First-principles data

r2SCAN+rVV10 with HSE06 band edges run on ZrSe2/MoTe2 heterobilayer finished: electron barrier from the lower sheet into the upper = -1.06 eV
r2SCAN+rVV10 with HSE06 band edges run on MoSe2/PtSTe heterobilayer finished: electron barrier from the lower sheet into the upper = -0.0318 eV
r2SCAN+rVV10 with HSE06 band edges run on PtTe2/PtSSe heterobilayer finished: electron barrier from the lower sheet into the upper = -0.0635 eV
r2SCAN+rVV10 with HSE06 band edges run on HfS2/MoTe2 heterobilayer finished: electron barrier from the lower sheet into the upper = -1.04 eV
r2SCAN+rVV10 with HSE06 band edges run on WSSe/W0.25Mo0.75S2 heterobilayer finished: electron barrier from the lower sheet into the upper = 0.721 eV
r2SCAN+rVV10 with HSE06 band edges run on PtTeS/WS2 heterobilayer finished: electron barrier from the lower sheet into the upper = -1.41 eV
r2SCAN+rVV10 with HSE06 band edges run on SnSe2/WSeS heterobilayer finished: electron barrier from the lower sheet into the upper = -1.05 eV
r2SCAN+rVV10 with HSE06 band edges run on In2Se3-tet/WSe2 heterobilayer finished: electron barrier from the lower sheet into the upper = -0.452 eV
r2SCAN+rVV10 with HSE06 band edges run on MoTeS/HfS2 heterobilayer finished: electron barrier from the lower sheet into the upper = 0.112 eV
r2SCAN+rVV10 with HSE06 band edges run on ZrNBr/CdPSe3 heterobilayer finished: electron barrier from the lower sheet into the upper = -0.562 eV
r2SCAN+rVV10 with HSE06 band edges run on SiH/PtTeSe heterobilayer finished: electron barrier from the lower sheet into the upper = 1.87 eV
r2SCAN+rVV10 with HSE06 band edges run on WSSe/ZrSSe heterobilayer finished: electron barrier from the lower sheet into the upper = 1.58 eV
r2SCAN+rVV10 with HSE06 band edges run on WTeS on PdSe2 finished: electron barrier from the lower sheet into the upper = -0.656 eV
r2SCAN+rVV10 with HSE06 band edges run on In2Se3-oct/MoO3 heterobilayer (remark: unreliable, as it has next to no gap) finished: electron barrier from the lower sheet into the upper = 1.01 eV
r2SCAN+rVV10 with HSE06 band edges run on PtTeSe/PtTe2 heterobilayer (remark: unreliable, as it has next to no gap) finished: electron barrier from the lower sheet into the upper = -0.316 eV
r2SCAN+rVV10 with HSE06 band edges run on TiNBr on GaSe finished: electron barrier from the lower sheet into the upper = -1.98 eV